{"formula": "Sr2NiRhGa4", "sg": "#38", "xc": "r2SCAN", "ε_2 at 3 eV excluding the intraband (Drude) term": 7.8, "ε_2 at 5 eV excluding the intraband (Drude) term": 5.3}
{"formula": "Mn4ZnInC2", "sg": "#187", "xc": "r2SCAN", "ε_2 at 3 eV excluding the intraband (Drude) term": 16, "ε_2 at 5 eV excluding the intraband (Drude) term": 12}
{"formula": "ScPt2B", "sg": "#180", "xc": "r2SCAN", "ε_2 at 3 eV excluding the intraband (Drude) term": 14, "ε_2 at 5 eV excluding the intraband (Drude) term": 11}
{"formula": "LaMg3", "sg": "#194", "xc": "r2SCAN", "ε_2 at 3 eV excluding the intraband (Drude) term": 7.6, "ε_2 at 5 eV excluding the intraband (Drude) term": 5.5}
{"formula": "Y3AgAl3Sn2", "sg": "#189", "xc": "r2SCAN", "ε_2 at 0.5 eV excluding the intraband (Drude) term": 30, "ε_2 at 0.75 eV excluding the intraband (Drude) term": 21, "ε_2 at 1 eV excluding the intraband (Drude) term": 22, "ε_2 at 1.25 eV excluding the intraband (Drude) term": 34, "ε_2 at 1.5 eV excluding the intraband (Drude) term": 35, "ε_2 at 2 eV excluding the intraband (Drude) term": 21}
{"formula": "FeCoGaAl", "sg": "#119", "xc": "r2SCAN", "ε_2 at 3 eV excluding the intraband (Drude) term": 11, "ε_2 at 5 eV excluding the intraband (Drude) term": 10}
{"formula": "Na2Ag3Zn", "sg": "#166", "xc": "r2SCAN", "ε_2 at 0.5 eV excluding the intraband (Drude) term": 120, "ε_2 at 0.75 eV excluding the intraband (Drude) term": 98, "ε_2 at 1 eV excluding the intraband (Drude) term": 50, "ε_2 at 1.25 eV excluding the intraband (Drude) term": 33, "ε_2 at 1.5 eV excluding the intraband (Drude) term": 21, "ε_2 at 2 eV excluding the intraband (Drude) term": 7.2}
{"formula": "Th6Mg23", "sg": "#225", "xc": "r2SCAN", "ε_2 at 0.5 eV excluding the intraband (Drude) term": 79, "ε_2 at 0.75 eV excluding the intraband (Drude) term": 83, "ε_2 at 1 eV excluding the intraband (Drude) term": 62, "ε_2 at 1.25 eV excluding the intraband (Drude) term": 53, "ε_2 at 1.5 eV excluding the intraband (Drude) term": 49, "ε_2 at 2 eV excluding the intraband (Drude) term": 20}